Calculated properties

Crystal & Symmetry & Functional & Remark & Mean electron effective mass [m_e] \\
\hline
RbBaSb & P6$_{3}$/mmc & DFT-PBEsol & doubtful: the gap is so narrow that the bands may be inverted & 0.24 \\
Cs$_{2}$KIrH$_{6}$ & Fm$\bar{3}$m & DFT-r2SCAN & - & 0.82 \\
RbSnScF$_{6}$ & P1 & DFT-r2SCAN & doubtful & 1.07 \\
Cs2PbBrI3 & Immm & DFT (LDA) & - & 0.21 \\
AsTeS2 & P1 & HSE06+D3(BJ) & - & 0.23 \\
PbCd$_{3}$Se$_{2}$Te$_{2}$ & Amm2 & DFT-PBEsol & - & 0.26 \\
Al$_{3}$As$_{2}$Sb & I$\bar{4}$m2 & DFT-HSE06 & doubtful & 0.34 \\
GeSbS$_{3}$ & R$\bar{3}$ & HSE06+D3(BJ) & - & 0.21 \\
Pb2SnCdSe4 & Pm & DFT-r2SCAN & - & 0.44 \\
Cs$_{5}$AuSOSe & P4mm & DFT (LDA) & - & 0.40 \\
Cs$_{2}$AuI & R$\bar{3}$m & DFT-PBEsol & - & 0.39 \\
HgIn$_{2}$TeSe$_{3}$ & Cm & DFT-PBEsol & - & 0.08 \\
AuCuSc2Te4 & I-42m & r2SCAN+SOC & - & 0.45 \\
SrMgNH & R3m & PBEsol+D3(BJ) & - & 0.48 \\
ZnCdGe2P3As & P1 & DFT-PBEsol & - & 0.07 \\
Ga$_{4}$Se$_{3}$S & P6$_{3}$mc & r2SCAN+D3(BJ) & doubtful & 0.18 \\